First-principles data

Si₂₇C₁₈O₄₅H₅₄ model of organosilicate glass (SiCOH) with a methyl-to-silicon ratio of 2:3, reaction Si-CH3 + HCl → Si-Cl + CH4 of one molecule with one Si-CH3 bond, at one 1.85 Å bond picked for a low product, with the attacked Si bonded to 3 O and 1 C, and the leaving C to 3 H and 1 Si at angles of 111°, 111° and 111° to the bond, in the product | r2SCAN+rVV10 (remark: the glass is a bond-switching model) | Bader charge of the attacked Si 3.20 e | Bader charge of the molecule's Cl -0.78 e
a-SiCN:H with 39 at.% H (modeled as Si₃₆N₂₂C₂₈H₅₄), reaction Si-H + HCl → Si-Cl + H2 of one molecule with one Si-H bond, at one 1.49 Å bond picked as typical, with the attacked Si bonded to 1 H, 2 N and 1 C, and the leaving H to 1 Si, in the product | r2SCAN+rVV10 (remark: the glass is a bond-switching model) | Bader charge of the attacked Si 2.95 e | Bader charge of the molecule's Cl -0.78 e